DFT results

| formula | space group | case | method | result | measured |
|---|---|---|---|---|---|
| ordered GaP0.125As0.75Sb0.125 | R3m, rhombohedral | - | HSE06 | computed lowest direct band-gap energy E_dir 0.511 eV | - |
| ordered Cd0.4Zn0.6O | Cm, monoclinic | -1.2% uniaxial strain along [100] | DD-RSH-CAM | computed lowest direct band-gap energy E_dir 2.433 eV | Cd0.4Zn0.6O (alloy, wurtzite, P63mc): optical gap = 2.95 eV (direct, electrodeposited polycrystalline film, optical transmission) |
| LuInOSe2 | P4/nmm, tetragonal | - | r2SCAN | electron effective mass 0.17 m0 | - |
| LaRuP | P63/mmc | - | TM | mean atomic volume 20.1 Å3/atom | - |